DFT results

Compound & Functional & Remark & Binding energy of the free neutral atom to the sheet (positive if bound) [eV] \\
\hline
an adatom of Si on free-standing monolayer phosphorene & r²SCAN+rVV10 & not checked against measurements & 2.89 \\